Calculated properties

Task: estimate the r2SCAN+rVV10//rev-vdW-DF2 result for the reaction Al(Me-amd)(CH3)2* → Al(CH3)2* + Me-amd* on Ni(111) (Me-amd: N,N'-dimethylacetamidinate) (remark: the same calculation in rev-vdW-DF2 missed its lab check).
Answer: energy barrier for the surface reaction from the adsorbed initial state 0.36 eV and transition-state energy referenced to the vapor-phase reactant -1.74 eV

Q: What does optB88-vdW//rev-vdW-DF2 give for I atom transfer from adsorbed MoOI4 to the Si-terminated (112) surface of tetragonal MoSi2, leaving MoOI3* (remark: the same calculation in rev-vdW-DF2 missed its lab check; the surface itself rearranges)?
A: The energy barrier for the surface reaction from the adsorbed initial state is 0.14 eV.

Q: What does optB88-vdW//rev-vdW-DF2 give for *CH3CH2I → *CH3CHI + *H over Rh(111) (remark: the same calculation in rev-vdW-DF2 missed its lab check; only an estimate, as no saddle converged; further bonds break past the saddle; the top lies below the separated reactants or products)?
A: The energy barrier for the surface reaction from the adsorbed initial state is 0.44 eV and the transition-state energy referenced to the vapor-phase reactant is -0.88 eV.

Q: What does optB88-vdW//rev-vdW-DF2 give for the reaction SiBr3N(CH3)2* → SiBr2N(CH3)2* + Br* on Si-terminated C54-TiSi2(111) (remark: the same calculation in rev-vdW-DF2 missed its lab check)?
A: The energy barrier for the surface reaction from the adsorbed initial state is 0.61 eV and the transition-state energy referenced to the vapor-phase reactant is -0.25 eV.

Task: estimate the r2SCAN+rVV10//rev-vdW-DF2 result for the reaction cyclo[C(CH2CH3)CHCH(O)CHCHCH]* → cyclo[C(CHCH3)CHCH(O)CHCHCH]* + H* on Mo(111) (remark: the same calculation in rev-vdW-DF2 missed its lab check).
Answer: energy barrier for the surface reaction from the adsorbed initial state 0.26 eV

Task: estimate the RPBE//rev-vdW-DF2 result for the reaction CH2CHCHC* → CHCHCHC* + H* on Si-terminated NbSi2(10-12).
Answer: energy barrier for the surface reaction from the adsorbed initial state 0.76 eV

Task: estimate the optB88-vdW//rev-vdW-DF2 result for BCl* → B* + Cl* on W(110) (remark: the same calculation in rev-vdW-DF2 missed its lab check).
Answer: energy barrier for the surface reaction from the adsorbed initial state 0.54 eV

Task: estimate the r2SCAN+rVV10//rev-vdW-DF2 result for *CH2CC → *CHCC + *H over Ru(10-11) (remark: the same calculation in rev-vdW-DF2 missed its lab check).
Answer: energy barrier for the surface reaction from the adsorbed initial state 0.49 eV

Task: estimate the optB88-vdW//rev-vdW-DF2 result for Al(CH3)Cl2* → AlCl2* + CH3* on Al-terminated γ-TiAl(110) (remark: the same calculation in rev-vdW-DF2 missed its lab check).
Answer: energy barrier for the surface reaction from the adsorbed initial state 0.39 eV and transition-state energy referenced to the vapor-phase reactant -1.34 eV

Task: estimate the rev-vdW-DF2 result for the reaction (CH3)2NNH2* → N(CH3)2* + NH2* on Ir(111) precovered with 11.6 F per nm² (1.03 nm² cell) (remark: this method missed its lab check on clean surfaces' barriers).
Answer: energy barrier for the surface reaction from the adsorbed initial state 0.83 eV and E_TS(covered) − E_TS(clean), both relative to the gas phase -1.46 eV

Task: estimate the r2SCAN+rVV10//rev-vdW-DF2 result for the surface reaction CH2CH* → CH2C* + H* on the Si-terminated PtSi(011) surface (axes b < a < c) (remark: the same calculation in rev-vdW-DF2 missed its lab check).
Answer: energy barrier for the surface reaction from the adsorbed initial state 2.18 eV

Task: estimate the rev-vdW-DF2 result for CNCO(ads) → CN(ads) + CO(ads) on Co(0001) (remark: this method missed its lab check).
Answer: energy barrier for the surface reaction from the adsorbed initial state 0.41 eV

Task: estimate the r2SCAN+rVV10//rev-vdW-DF2 result for the reaction Ta(N(CH3)2)4(NH2)* → Ta(N(CH3)2)4(NH)* + H* on N-terminated ε-TaN(10-11) (remark: the same calculation in rev-vdW-DF2 missed its lab check).
Answer: energy barrier for the surface reaction from the adsorbed initial state 0.71 eV

Task: estimate the optB88-vdW//rev-vdW-DF2 result for the reaction cyclo[CCHCHCHCHCH]* → cyclo[CCCHCHCHCH]* + H* on Al-terminated RuAl(100) (remark: the same calculation in rev-vdW-DF2 missed its lab check).
Answer: energy barrier for the surface reaction from the adsorbed initial state 1.32 eV

Task: estimate the rev-vdW-DF2 result for the reaction iPr-amd* → CH3CH(CH2)NC(CH3)NCH(CH3)CH3* + H* on Co/Si-terminated CoSi(100) (iPr-amd: N,N'-diisopropylacetamidinate) (remark: this method missed its lab check).
Answer: energy barrier for the surface reaction from the adsorbed initial state 0.58 eV

Task: estimate the optB88-vdW//rev-vdW-DF2 result for the reaction Ta((CH3)3CN)(N(CH3)2)2* → Ta((CH3)3CN)(N(CH3)2)* + N(CH3)2* on Al-terminated Al3Ta(110) (remark: the same calculation in rev-vdW-DF2 missed its lab check).
Answer: energy barrier for the surface reaction from the adsorbed initial state 0.63 eV

Task: estimate the rev-vdW-DF2 result for *CHCHO → *C2H2 + *O over Cu(111) (remark: this method missed its lab check).
Answer: energy barrier for the surface reaction from the adsorbed initial state 1.66 eV

Q: What does RPBE//rev-vdW-DF2 give for the reaction Al(C2H5)2(acac)* → Al(C2H5)(acac)* + C2H5* on Al-terminated θ-CuAl2(001) (acac: acetylacetonate)?
A: The energy barrier for the surface reaction from the adsorbed initial state is 0.77 eV and the transition-state energy referenced to the vapor-phase reactant is 0.59 eV.

Q: What does rev-vdW-DF2 give for the elementary step *Hf(NH)I3 → *Hf(HI)NI2 on the Hf/N-terminated (100) surface of HfN (remark: this method missed its lab check; the program warned about an electronic state)?
A: The energy barrier for the surface reaction from the adsorbed initial state is 3.25 eV.

Q: What does r2SCAN+rVV10//rev-vdW-DF2 give for the reaction CH2C(CH2)NCHC* → CH2C(CH2)N* + CHC* on Ni-terminated δ-Ni2Si(100) (axes b < a < c) (remark: the same calculation in rev-vdW-DF2 missed its lab check; the surface itself rearranges)?
A: The energy barrier for the surface reaction from the adsorbed initial state is 1.37 eV.

Q: What does rev-vdW-DF2 give for the reaction AlClF* → AlF* + Cl* on Al/Rh-terminated RhAl(110) (remark: this method missed its lab check)?
A: The energy barrier for the surface reaction from the adsorbed initial state is 0.25 eV.

Task: estimate the rev-vdW-DF2 result for the transfer of one hydrogen atom from adsorbed MoO(NH2)Cl4 to the Mo/N-terminated β-Mo2N(001) surface to leave adsorbed MoO(NH)Cl4 (remark: this method missed its lab check).
Answer: energy barrier for the surface reaction from the adsorbed initial state 1.19 eV

Task: estimate the rev-vdW-DF2 result for the reaction CH2CH* → CH2C* + H* on Ni/Si-terminated NiSi(010) (axes b < a < c) (remark: this method missed its lab check; the barrier may be too low, as DFT didn't follow the whole path).
Answer: energy barrier for the surface reaction from the adsorbed initial state 0.98 eV

Task: estimate the rev-vdW-DF2 result for the reaction SiCl2F* → SiClF* + Cl* on Ru/Si-terminated CsCl-type RuSi(110) (remark: this method missed its lab check; the saddle is mainly another motion than the bond's breaking).
Answer: energy barrier for the surface reaction from the adsorbed initial state 0.87 eV

Task: estimate the rev-vdW-DF2 result for CH2NC* → CHNC* + H* on the Sc/Si-terminated ScSi(010) surface (lattice constants c < a < b) (remark: this method missed its lab check).
Answer: energy barrier for the surface reaction from the adsorbed initial state 1.09 eV

Q: What does optB88-vdW//rev-vdW-DF2 give for SiH2Cl_ads → SiH2_ads + Cl_ads on silicon-terminated CoSi2(111) (remark: the same calculation in rev-vdW-DF2 missed its lab check)?
A: The energy barrier for the surface reaction from the adsorbed initial state is 0.26 eV.

Q: What does rev-vdW-DF2 give for the reaction Ti(N(CH3)2)(NH)* → Ti(N(CH3)2)* + NH* on N/Ti-terminated TiN(100) (remark: this method missed its lab check; the saddle has no imaginary mode on a rigid slab)?
A: The energy barrier for the surface reaction from the adsorbed initial state is 2.70 eV.

Task: estimate the rev-vdW-DF2 result for the transfer of one chlorine atom from adsorbed Al(N(CH3)2)Cl2 to the Al/Co-terminated CoAl(110) surface leaving adsorbed Al(N(CH3)2)Cl (remark: this method missed its lab check).
Answer: energy barrier for the surface reaction from the adsorbed initial state 0.04 eV and transition-state energy referenced to the vapor-phase reactant -2.28 eV

Task: estimate the optB88-vdW//rev-vdW-DF2 result for the reaction SiI2CH2CHCH2* → CH2CHCH2* + SiI2* on Si-terminated IrSi(011) (axes b < a < c) (remark: the same calculation in rev-vdW-DF2 missed its lab check).
Answer: energy barrier for the surface reaction from the adsorbed initial state 1.35 eV